According to PBE, trigonal Hg6SeS2Te3 (space group P31m, No. 157) (remark: doubtful: it includes the strain energy of another functional's geometry) has a formation energy of -0.15 eV per atom. According to RPBE, tetragonal WHfSe8 (space group P422, No. 89) has a formation energy of -0.37 eV per atom. According to PBE+D3, rhombohedral AlBiO3 (space group R-3c, No. 167) (remark: doubtful: it includes the strain energy of another functional's geometry) has a formation energy of -2.31 eV per atom. According to rev-vdW-DF2, tetragonal AlNaSi (space group P4/nmm, No. 129) has a formation energy of -0.11 eV per atom.